Computed values

Within PBEsol + Landauer transport, hcp Ru(0001) / 12.3 Si atoms nm⁻² / hcp Ru(0001) (listed from the bottom up, close-packed rows parallel) (remark: the same calculation in r2SCAN missed its lab check on sharp joins of pure metals; an idealized interface; a lower structure may exist) is found to have a specific resistance of 1.23 fΩ m², a mean electron reflection probability of 67.5 % and a Landauer conductance per area of 0.5486 ×10¹⁵ S/m².